DFT results

Crystal & Case & Method & Remark & Specific resistance of one spin channel alone (spin up) [fΩ m²] & Specific resistance of one spin channel alone (spin down) [fΩ m²] \\
\hline
Co at the Σ5 (310)[001] symmetric tilt grain boundary in fcc Ir & substituting for Ir, 1.07 solute atoms per nm² & LDA + Landauer transport & the same calculation in r2SCAN missed its lab check on pure metals' clean boundaries; the solute hardly binds there; the solute's site lies off the boundary plane; what a magnetic solute adds depends strongly on the functional; the functionals differ on the solute's moment; may not be converged & 1.55 & 1.56 \\